DFT results

Within PBEsol, Sr4Cd [Pm-3m] is found to have a DOS within ~0.2 eV of EF of 1.546 states/eV per atom, a Voigt–Reuss–Hill shear modulus of 4.31 GPa, a modulus of elasticity (Hill average) of 11.83 GPa, an elastic modulus C11 of 24.99 GPa, an elastic modulus C12 of 10.63 GPa and an elastic modulus C44 of 3.02 GPa.
CaCu3B [P-6m2] was studied in r2SCAN+SOC, where its DOS within ~0.2 eV of EF equals 0.406 states/eV per atom.
Within PBEsol, ZnAg3 [Pmmm] is found to have a DOS within ~0.2 eV of EF of 0.273 states/eV per atom, a mean Fermi velocity ⟨vF⟩ of 10.88 10⁵ m/s, a Voigt–Reuss–Hill shear modulus of 25.33 GPa, a modulus of elasticity (Hill average) of 70.85 GPa, a directionally averaged bare plasma frequency of 8.860 eV and a direction-averaged ρλ of 8.450 10⁻¹⁶ Ω m².
SrCu4Sb2 [R-3m] (on the lattice of SrCu4As2) was studied in WC, where its DOS within ~0.2 eV of EF equals 0.304 states/eV per atom.
Within r2SCAN+rVV10, BaWF6 [Fm-3m] (+1% uniaxial strain along [001]) (remark: doubtful: the average over energy may be far from the value at the Fermi level itself, and can even change the other way) is found to have a DOS within ~0.2 eV of EF of 1.963 states/eV per atom.
Within HSE06, TiMo2Ru [Immm] is found to have a DOS within ~0.2 eV of EF of 0.479 states/eV per atom and a mean Fermi velocity ⟨vF⟩ of 6.938 10⁵ m/s.
Zr2MoPd [P4/mmm] was studied in r²SCAN, where its DOS within ~0.2 eV of EF equals 0.612 states/eV per atom and its mean Fermi velocity ⟨vF⟩ equals 4.007 10⁵ m/s.
Within HSEsol, V4ZnAlN2 [P-6m2] is found to have a DOS within ~0.2 eV of EF of 0.426 states/eV per atom.
Within BEEF-vdW, Y2TeSe [R3m] (-0.75% uniaxial strain along [11-20]) is found to have a DOS within ~0.2 eV of EF of 0.217 states/eV per atom, an E_strain of 0.385 meV per atom and a tension-positive uniaxial stress of -0.563 GPa.
Within PBEsol, Y2ZnIn [Fm-3m] (+1.5% biaxial strain in the (110) plane, other dimensions held) is found to have a DOS within ~0.2 eV of EF of 0.744 states/eV per atom, a mean Fermi velocity ⟨vF⟩ of 3.152 10⁵ m/s, an E_strain of 5.220 meV per atom and an average of the two in-plane principal stresses (tension taken as positive) of 2.264 GPa.
Within PBEsol, BaMg3La2 [P4/mmm] (-4.5% uniaxial strain along [110], other dimensions held) is found to have a DOS within ~0.2 eV of EF of 0.905 states/eV per atom, an E_strain of 13.74 meV per atom and a tension-positive uniaxial stress of -3.115 GPa.
Within SOGGA, Be4ZrTi [Immm] (+0.5% biaxial strain in the (001) plane) is found to have a DOS within ~0.2 eV of EF of 0.553 states/eV per atom, an E_strain of 0.540 meV per atom and an average of the two in-plane principal stresses (tension taken as positive) of 1.401 GPa.